Calculated properties

HISS run on Cs2IrOCl5 [Cmcm], (001) slab, 17.3 Å film finished: largest single-site spin moment (m_max) = 0.899 μ_B
vdW-DF run on Ru2NiCuAl4 [Pmmm] finished: DOS within ~0.4 eV of EF = 0.297 states/eV per atom
DFT-r2SCAN run on H2CuSe2O6 [P21/c], Al at the Cu position, 1 in 4 (remark: not the ground state) finished: substitutional energy = -5.06 eV
PBEsol+D3(BJ) run on SrBe2PAs [I4mm], neutral missing Be atom, 25-atom cell, from the pure elements (remark: doubtful: it includes the strain energy of another functional's geometry) finished: energy of formation = 1.94 eV
r2SCAN+rVV10 run on LaScNiS3 [P21/m], (010) surface, 9.3 Å film finished: surface energy per unit area = 1.21 J/m^2
TASK run on WSe2, sheet finished: theoretical largest spacing between adjacent energy levels near the Fermi level = 1.724 eV, theoretical occupied-unoccupied gap = 1.724 eV
DFT-r2SCAN run on BaLaAgS3 [P21/m], (010) slab, 4.2 Å film finished: electron affinity (EA) = 1.77 eV
DFT-HSE06 run on Pt2CuAl2 [P4/mbm], Au at the Pt position, 1 in 12 (remark: doubtful: it includes the strain energy of another functional's geometry) finished: substitutional energy = 1.77 eV
SevenNet-l3i5+D3(BJ) (machine-learned potential) run on Zn7HgSe2Te4S2 [P1] finished: formation enthalpy = -0.48 eV per atom
PET-OMat-S (machine-learned potential) run on Eu2ZnCu3Ga4 [Cm] finished: bulk elastic modulus = 66 GPa
PET-OMat-S (machine-learned potential) run on HfTi4MoN6 [C2/m] finished: bulk elastic modulus = 264 GPa
DFT-HSE06 run on TaRh2 [I41/amd], (001) slab, 6.0 Å film (remark: doubtful) finished: work function φ = 4.71 eV
DFT-r2SCAN run on Zr3S2Se4, Sb at the Se position (site 1 of 2) in a sheet, 1 in 12 (remark: doubtful) finished: substitutional energy = 2.86 eV
DFT-r2SCAN run on SrMg2Ag2Sn2 [R-3m], (10-10) slab, 4.1 Å film (remark: doubtful) finished: DOS within ~0.2 eV of EF = 0.352 states/eV per atom
DFT-PBEsol run on Sr2CaO3 [P-3m1], (10-10) slab, 6.1 Å film finished: surface energy per unit area = 1.50 J/m^2
HSE06+D3 run on BiSbTe3 [Pmn21] finished: average volume per atom = 33.9 Å3/atom
HISS run on Sr3YZn4 [P4/mmm], (110) slab, 5.3 Å film finished: theoretical band-gap energy = 0.00 eV
DFT-r2SCAN run on Cu2MnSiSe4 [Pmn21], Bi substituting for Si, 1 in 4 finished: substitutional energy = 1.43 eV
DFT (LDA) run on In4SiCS2 [I-42m] finished: bulk elastic modulus = 71 GPa
r2SCAN+SOC run on SnGe11 [R3], neutral missing Sn atom, 48-atom cell, Sn-rich (remark: doubtful: it includes the strain energy of another functional's geometry) finished: energy of formation = 2.73 eV
DFT-PBEsol run on Ti3PdPt2Ge2Si [Amm2] finished: average volume per atom = 15.0 Å3/atom
r2SCAN+SOC run on Y4Ag3Zn [P4/mmm], Sn at the Zn position, 1 in 4 (remark: doubtful: it includes the strain energy of another functional's geometry) finished: substitutional energy = -0.73 eV
DFT-PBEsol run on Ni3InSn2 [P6/mmm], Pb substituting for In, 1 in 6 finished: DOS within ~0.4 eV of EF = 0.461 states/eV per atom
DFT-PBEsol run on SrCa3Pt [Pm-3m], neutral missing Sr atom, 40-atom cell, from the pure elements finished: energy of formation = 0.91 eV